First-principles data

Calculations on the reaction O-H* + Ta(OMe)5 → O-Ta(OMe)4* + MeOH (first ligand exchange) on α-cristobalite SiO2(101) surface with 4.9 single silanol groups/nm² (1.63 nm² cell) with r2SCAN+rVV10 yield a length of the new Ta-O bond in the product of 1.94 Å. With HSE06-D3(BJ)//r2SCAN+rVV10, we obtain for the reaction Hf* + 4 Cl* + 2 Hacnac(g) → Hf vacancy + HfCl2(acnac)2(g) + 2 HCl(g) (acnac = 4-iminopent-2-en-2-olate) at a top Hf atom (originally bonded to 4 O and 3 Cl) on chlorinated monoclinic HfO2(-111), with 9.2 Cl per nm² (1.31 nm² cell) (remark: r2SCAN+rVV10 missed its lab check on which materials etch; includes the strain of a crowded layer; may include a rearrangement of the surface) an overall reaction energy per atom removed of 1.26 eV.